At the r2SCAN level, Ag1 In1 Pd1 Y1 (F-43m) shows a closest Pd–In contact distance of 2.97 Å, a closest Y–Ag contact distance of 2.97 Å and a closest Y–Pd contact distance of 2.97 Å. At the r2SCAN level, Cu1 Ir2 La2 (Immm) shows a closest Ir–Cu contact distance of 2.59 Å and a closest La–Ir contact distance of 2.96 Å. According to r2SCAN, CaPtF6 (C2/m) has a closest Pt–F contact distance of 1.94 Å and a closest Ca–F contact distance of 2.24 Å. According to r2SCAN+rVV10, C10H9ClN2O4 (Pc) has a closest H–N contact distance of 1.03 Å, a closest C–H contact distance of 1.08 Å, a closest C–N contact distance of 1.33 Å and a closest O–Cl contact distance of 1.45 Å. At the r2SCAN+U level, Ag1 F5 Fe1 (C2/c) shows a closest Fe–F contact distance of 1.89 Å and a closest Ag–F contact distance of 2.08 Å. According to r2SCAN+rVV10, C16H38Br2N2O2 (P-1) has a closest H–O contact distance of 0.98 Å, a closest C–H contact distance of 1.09 Å, a closest C–N contact distance of 1.49 Å and a closest H–Br contact distance of 2.31 Å. At the r2SCAN level, Cu7 Nb6 (R-3m) shows a nearest-neighbour Nb–Nb distance of 2.44 Å, a nearest-neighbour Cu–Cu distance of 2.46 Å and a closest Nb–Cu contact distance of 2.75 Å. According to r2SCAN+rVV10, P2 Se4 Zr5 (R-3m) has a closest Zr–P contact distance of 2.56 Å and a closest Zr–Se contact distance of 2.69 Å. At the r2SCAN+rVV10 level, Cl6 Li1 Rb2 Y1 (P2_1/c) shows a closest Li–Cl contact distance of 2.54 Å, a closest Y–Cl contact distance of 2.62 Å and a closest Rb–Cl contact distance of 3.34 Å. According to r2SCAN, Cu1 Se4 Ti1 Zr1 (Imma) has a closest Cu–Se contact distance of 2.38 Å, a closest Ti–Se contact distance of 2.62 Å and a closest Zr–Se contact distance of 2.69 Å. According to r2SCAN+rVV10, C14H12Cl2N2 (P21/c) has a closest C–H contact distance of 1.08 Å, a nearest-neighbour N–N distance of 1.26 Å, a nearest-neighbour C–C distance of 1.38 Å, a closest C–N contact distance of 1.40 Å and a closest C–Cl contact distance of 1.73 Å. According to r2SCAN, Fe2 Hf3 Mn7 (R-3m) has a closest Mn–Fe contact distance of 2.44 Å, a nearest-neighbour Mn–Mn distance of 2.48 Å, a closest Hf–Fe contact distance of 2.90 Å and a closest Hf–Mn contact distance of 2.93 Å. According to r2SCAN, As1 Cd1 P1 Si1 (I2_12_12_1) has a closest Si–P contact distance of 2.27 Å, a closest Si–As contact distance of 2.35 Å and a closest Cd–P contact distance of 2.59 Å. According to r2SCAN+rVV10, La1 Sr1 Te2 (P-3m1) has a closest La–Te contact distance of 3.21 Å and a closest Sr–Te contact distance of 3.30 Å. According to r2SCAN+U, Mo1 Np1 O4 (Cmmm) has a closest Mo–O contact distance of 2.09 Å and a closest Np–O contact distance of 2.09 Å. According to r2SCAN, Cs3Ag(PO4)2 (C2/m) has a closest P–O contact distance of 1.50 Å, a closest Ag–O contact distance of 2.00 Å and a closest Cs–O contact distance of 2.98 Å. At the r2SCAN+rVV10 level, La1 Li1 Te1 (P-6m2) shows a closest Li–Te contact distance of 2.60 Å and a closest Li–La contact distance of 3.39 Å. At the r2SCAN level, Co14NiGe (Amm2) shows a nearest-neighbour Co–Co distance of 2.42 Å, a closest Co–Ni contact distance of 2.46 Å and a closest Ni–Ge contact distance of 2.48 Å. At the r2SCAN level, OsAsSe (P21/c) shows a closest Os–Se contact distance of 2.44 Å and a closest Os–As contact distance of 2.49 Å. According to r2SCAN, Cu7 Mn1 Zn4 (P-1) has a closest Cu–Zn contact distance of 2.53 Å and a closest Mn–Cu contact distance of 2.58 Å. According to r2SCAN, Ti2Pd4Au3 (C2/m) has a closest Pd–Au contact distance of 2.74 Å, a closest Ti–Pd contact distance of 2.76 Å and a closest Ti–Au contact distance of 2.78 Å. According to r2SCAN, CrCo2Ir (Amm2) has a nearest-neighbour Co–Co distance of 2.50 Å, a closest Co–Ir contact distance of 2.56 Å and a closest Cr–Co contact distance of 2.56 Å. At the r2SCAN level, Mo6 Nb1 V1 (Amm2) shows a nearest-neighbour Mo–Mo distance of 2.70 Å, a closest Nb–Mo contact distance of 2.71 Å and a closest V–Mo contact distance of 2.71 Å. At the r2SCAN+rVV10 level, SnBi2Te (P4/nmm) shows a closest Sn–Te contact distance of 3.00 Å and a nearest-neighbour Bi–Bi distance of 3.09 Å.